C₂₃H₄₅N₃O₃ (space group P1)
functional: r²SCAN+rVV10
electron mass (at 3° from [110]): 1.4 m_e
electron mass (at 2° from [1−10]): 4.6 m_e

Ge₂SnY₂ (space group Cmmm)
functional: r2SCAN
reflectance (450 nm): 50 %
reflectance (550 nm): 53 %
reflectance (633 nm): 54 %
reflectance (650 nm): 54 %

Ca3Pd2Au (space group Cmmm)
functional: r2SCAN
states at the Fermi level: 0.28 per eV per atom

GePSe₂Y₄ (space group P2/m)
functional: r2SCAN
unscreened plasma energy of free electrons: 3.74 eV
least unscreened plasma energy over polarisations: 3.57 eV
lowest plasmon: 1.07 eV
width of clear window above plasmon: 0.00 eV
sunlight absorbed by an opaque piece: 64 %
daylight through a 10 nm film: 49 %